| Formula | Space group | System | Functional | Result | experiment |
|---|---|---|---|---|---|
| cubic ScMoV4 | F-43m | - | r²SCAN | mass density 6.317 g cm⁻³; average nearest-neighbor distance 2.660 Å; lattice parameter a 7.130 Å; mean V-site bond distance (CN = 6) 2.521 Å | - |
| monoclinic BiN | C2/m | - | rev-vdW-DF2 | mass density 5.266 g cm⁻³; average nearest-neighbor distance 2.067 Å; lattice parameter a 7.417 Å; b-axis length 4.328 Å; unit-cell parameter c 8.979 Å; conventional-cell β 102.6 ° | - |
| tetragonal Ga2AsP | P-4m2 | 4/4 superlattice | r²SCAN | mass density 4.746 g cm⁻³; average nearest-neighbor distance 2.403 Å; lattice parameter a 3.931 Å; unit-cell parameter c 22.22 Å; mean bond length at the P site for 4-fold coordination 2.379 Å; mean bond length at the As site for 4-fold coordination 2.435 Å | - |
| orthorhombic Bi2S2Se | Immm | - | r²SCAN | mass density 6.182 g cm⁻³; average nearest-neighbor distance 2.828 Å; lattice parameter a 4.106 Å; b-axis length 5.564 Å; unit-cell parameter c 13.20 Å; mean Bi-site bond distance (CN = 6) 2.854 Å | - |
| SnZnSeTe | Pm | - | GGA-PBEsol | mass density 5.774 g cm⁻³; average nearest-neighbor distance 2.553 Å; lattice parameter a 4.265 Å; b-axis length 4.192 Å; unit-cell parameter c 6.348 Å; conventional-cell β 98.19 ° | - |
| orthorhombic VNi2 | Cmcm | - | r²SCAN | mass density 8.313 g cm⁻³; average nearest-neighbor distance 2.424 Å; lattice parameter a 7.519 Å; b-axis length 4.346 Å; unit-cell parameter c 4.115 Å; mean V-site bond distance (CN = 10) 2.495 Å | - |
| orthorhombic Y2ScAlN4 | Pmmm | - | HSE | mass density 5.096 g cm⁻³; average nearest-neighbor distance 2.286 Å; lattice parameter a 3.279 Å; b-axis length 4.644 Å; unit-cell parameter c 6.544 Å; mean Al-site bond distance (CN = 6) 2.278 Å | - |
| monoclinic NbN | Cm | - | r²SCAN | mass density 7.430 g cm⁻³; average nearest-neighbor distance 2.088 Å; lattice parameter a 7.082 Å; b-axis length 3.035 Å; unit-cell parameter c 4.455 Å; conventional-cell β 93.47 ° | NbN (δ, cubic, Fm-3m): density 8.3 g/cm³ |
| tetragonal TiAg3 | I4/mmm | - | r²SCAN | mass density 9.054 g cm⁻³; average nearest-neighbor distance 2.866 Å; mean bond length at the Ag site for 12-fold coordination 2.889 Å | - |
| hexagonal SrAgBi | P6_3mc | - | r²SCAN | mass density 7.436 g cm⁻³; average nearest-neighbor distance 3.053 Å; lattice parameter a 4.904 Å; unit-cell parameter c 8.675 Å; mean Sr-site bond distance (CN = 14) 3.678 Å | - |
| Ba2CaB2SeS5 | Cm | - | HSE | mass density 3.507 g cm⁻³; average nearest-neighbor distance 2.179 Å; lattice parameter a 11.65 Å; b-axis length 6.573 Å; unit-cell parameter c 8.085 Å; conventional-cell β 118.3 ° | - |
| monoclinic SrZrBi2O8 | C2/m | - | r²SCAN | mass density 6.928 g cm⁻³; average nearest-neighbor distance 2.125 Å; lattice parameter a 7.332 Å; b-axis length 6.959 Å; unit-cell parameter c 6.809 Å; conventional-cell β 90.01 ° | - |